First-principles data

rev-vdW-DF2 predicts that the reaction SiC* → C* + Si* on Si-terminated Mo3Si(110) has a C-Si distance in the transition state (breaking bond) of 3.76 Å, a magnitude of the transition state's imaginary frequency (rigid slab) of 115 cm-1, a net Bader charge on the adsorbate in the transition state of -1.56 e and a zero-point correction to the forward barrier of -0.03 eV.
ωB97X-D3(BJ) predicts that the transition state of the gas-phase ligand exchange WO2Cl2 + AlH3 → WH(O)2Cl + AlH2Cl (singlet path, step 2 of 2) has a W-Cl distance (bond that the reaction breaks) of 2.62 Å, a W-Cl Mayer bond order (bond that the reaction breaks) of 0.39, a Al-H distance (bond that the reaction breaks) of 1.75 Å, a Al-H Mayer bond order (bond that the reaction breaks) of 0.41, a W-H distance (bond that the reaction forms) of 1.82 Å and a W-H Mayer bond order (bond that the reaction forms) of 0.51.
r²SCAN ΔSCF on r²SCAN+rVV10 geometries gives a Ti atom (in C6H18N3Ti; bonded to 3 N, and to O of the surface) of the adsorbed product of the step O-H* + Ti(NMe2)4 → O-Ti(NMe2)3* + HNMe2 on surface-hydroxylated anatase TiO$_2$(001) (4.7 OH_t/nm²) (coverage 0.78 per nm²) (remark: not checked against measurements; the real surface's full reconstruction is left out; the product may have lower forms; less sure for a transition metal in a compound) a core-level Ti 2p3/2 binding-energy shift (relative to Ti bonded to 4 N in gaseous Ti(NMe2)4) of 0.44 eV, an initial-state part of the Ti 2p3/2 shift (relative to Ti bonded to 4 N in gaseous Ti(NMe2)4) of 1.18 eV and a final-state (screening) part of the Ti 2p3/2 shift (relative to Ti bonded to 4 N in gaseous Ti(NMe2)4) of -0.74 eV.
DFT-HSE06 predicts that zinc- and hafnium-codoped wurtzite AlN, with 12.5% and 12.5% of cation sites occupied, respectively (stress-free, one quasi-random Al36Zn6Hf6N48 cell, single domain) (remark: not checked against measurements) has an elastic constant C11 of 342 GPa, an elastic constant C12 of 145 GPa, an elastic constant C13 of 122 GPa, an elastic constant C33 of 268 GPa and an elastic constant C44 of 104 GPa.
HSE06 ΔSCF on r²SCAN+rVV10 geometries predicts that a Cl atom (bonded to Nb; one of 5 alike) of intact adsorbed NbCl5 on amorphous Al2O3 with 7.2 OH per nm² (coverage 0.90 per nm²) (remark: its lab check passed, but had no case like this; one small patch, and a learned potential made the glass; the surface is metastable, as it has a lower form) has a core-level Cl 2p3/2 binding energy (from the vacuum level of the adsorbate-free surface, calibrated to one measured line) of 204.14 eV.
DFT-PBEsol predicts that B at the bcc Mo Σ19 (116)[1$\bar{1}$0] symmetric tilt boundary (one solute atom per 0.61 nm²) (remark: only its sign in r2SCAN was checked against measurements) has a Rice-Wang change in the work of separation per solute atom (negative if embrittling) (solute at its most stable site on either fracture surface) of 0.40 eV.
HSE06 on r²SCAN geometries gives an O atom (neighbours Ga at 1.98 Å (which has 5 O), In at 2.11 Å (5 O), In at 2.31 Å (5 O), In at 2.33 Å (4 O); 2.78 Å from the defect) at an O vacancy (charge +1; the missing O was bonded to 2 In and 1 Ga; nearest metals In at 2.0 Å, In at 3.0 Å, Ga at 3.1 Å, Ga at 3.2 Å and Ga at 3.3 Å) in a-InGaO (In:Ga = 1:1) (remark: a learned potential made the glass; this form is never the stable one in HSE06) a net s spin on the atom (in its PAW sphere) of 0.009 electrons and a net p spin on the atom (in its PAW sphere) of 0.053 electrons.
r²SCAN+rVV10 gives the reaction [C4H10O3P]H* + Hf(NEtMe)4 → [C4H10O3P]Hf(NEtMe)3* + HNEtMe (Hf(NEtMe)4 = tetrakis(ethylmethylamido)hafnium) at a full inhibitor layer of butylphosphonic acid (bound by BuPO3H2 → PC4H10O3* + ½ H2; 5.4 per nm²), less one molecule per cell, on clean W(110) (1.48 nm² cell) (remark: not checked against measurements; a chelated product may be lower; a product has no bond to the surface, and might desorb; the reference layer relaxed to a lower form) a reaction energy (from the separated reactants to the adsorbed products) of 0.23 eV.
rev-vdW-DF2 gives the NiSi(010) surface step CH$_2$CH(ad) → CH$_2$C(ad) + H(ad) (Ni/Si-terminated, cell edges b < a < c) (remark: the barrier may be too low, as DFT didn't follow the whole path) a C-H distance in the transition state (breaking bond) of 1.76 Å, a magnitude of the transition state's imaginary frequency (rigid slab) of 885 cm-1, a net Bader charge on the adsorbate in the transition state of -1.57 e and a zero-point correction to the forward barrier of -0.14 eV.
DFT-r2SCAN gives interstitial H in amorphous In-Ga-Zn oxide (In:Ga:Zn = 3:1:1) (charge -1, as a hydroxyl whose O is bonded to Ga at 1.93 Å, In at 2.27 Å, Zn at 2.28 Å, with the next O 1.55 Å from H) (remark: a learned potential made the glass; this method's wavenumbers just missed their lab check) a harmonic O-H stretch wavenumber of 2887 cm-1, a O-H bond length of 1.004 Å and a Bader charge of H of 0.62 e.
PBEsol on rescaled r²SCAN geometries predicts that a single O atom inserted into amorphous Mo$_2$C (mean over cells, without zero-point energy) (remark: not checked against measurements; for H in metallic glasses such barriers are mostly above the measured ones; a learned potential made the glass) has an activation energy of permeation (per atom, from triplet O2 gas) of -0.16 eV and an activation energy of diffusion of 2.46 eV.
rev-vdW-DF2 predicts that CH$_3$N adsorbed at the (011) face of IrSi with Si termination (axis convention b < a < c) has a net Bader charge on the adsorbate of -0.96 e, a work function change on adsorption (one adsorbate per 1.57 nm²) of -0.25 eV and a highest harmonic wavenumber of the adsorbate of 2984 cm-1.
r²SCAN+rVV10 predicts that AlMe2Cl adsorbed on fluorinated wurtzite ZnO(0001), with 5.6 bridging F per nm² (coverage 0.92 per nm², intact) (remark: not checked against measurements; the slab has an unscreened polarization field; counts from the monomer, though the vapour can be largely dimers; at best metastable, as a reacted form is lower in r2SCAN+rVV10; a bond of the surface opens) has an adsorption energy (negative if bound) of -2.56 eV.
r²SCAN (VASP) predicts that In substituting for Al at an intrinsic stacking fault (ISF) on (111) in AlP (space group F$\bar{4}$3m, #216) (charge 0) has a Bader charge of In (on the site nearest the fault plane) of 0.9 e, a shortest In-P distance (on the site nearest the fault plane) of 2.519 Å, a displacement of In off its site (on the site nearest the fault plane) of 0.01 Å, a Bader charge of In (far from the fault) of 0.9 e, a shortest In-P distance (far from the fault) of 2.515 Å and a displacement of In off its site (far from the fault) of 0.00 Å.
ωB97M-V without VV10//ωB97X-D3(BJ) predicts that gaseous MoCl4(NEtMe) (name: tetrachloro(ethylmethylamido)molybdenum) (remark: not checked against measurements) has a mean static electronic polarizability of 22.9 Å³.
PBE0-D3(BJ)/SMD//B3LYP-D4 with no outer waters gives the aqueous conversion of [MoF5(H2O)] (octahedral, doublet) to [MoF5(H2O)2] (capped trigonal prismatic, doublet) (balanced by liquid water) (remark: not checked against measurements) a standard Gibbs energy change at 25 °C of 31.8 kJ/mol.